At the r2SCAN+rVV10 level, C16H13N3O4 [P-1] shows a formation enthalpy of -0.12 eV/atom.
At the r2SCAN+rVV10 level, monoclinic NpPuBr6 [C2/m] shows a formation enthalpy of -1.86 eV/atom.
At the r²SCAN level, CaGaSbO5 [C2/c] shows a formation enthalpy of -2.27 eV/atom.
According to r2SCAN+rVV10, WMo3Te2Se6 [P3m1] has a formation enthalpy of -0.58 eV/atom.
At the r²SCAN level, Zr3SnC [Cmcm] shows a formation enthalpy of -0.79 eV/atom.
According to r²SCAN, Cm2S3 [Pnma] has a formation enthalpy of -2.27 eV/atom.
At the r²SCAN level, tetragonal Hf2CuAs4 [P-4m2] shows a formation enthalpy of -0.68 eV/atom.
According to r²SCAN, monoclinic TlCrS2 [P21/m] has a formation enthalpy of -0.84 eV/atom.
At the r²SCAN level, La4ZnGaN [Cmcm] shows a formation enthalpy of -0.72 eV/atom.
According to r²SCAN, orthorhombic Ta2Nb5Cr [Pbam] has a formation enthalpy of 0.06 eV/atom.
At the r2SCAN+rVV10 level, rhombohedral Cs2HgNp3S8 [R3m] shows a formation enthalpy of -1.40 eV/atom.
According to r²SCAN, tetragonal Sc2Au2Sn [P4/mbm] has a formation enthalpy of -0.81 eV/atom.
According to r²SCAN, Co6NiPt12 [R-3] has a formation enthalpy of -0.10 eV/atom.
At the r²SCAN level, monoclinic K3Ce2NpN6 [C2/m] shows a formation enthalpy of -1.03 eV/atom.
According to r²SCAN, orthorhombic Sc3ZrFe [Pnma] has a formation enthalpy of 0.10 eV/atom.
At the r2SCAN+U+rVV10 level, Cs2CaNiCl6 [R-3m] shows a formation enthalpy of -2.09 eV/atom.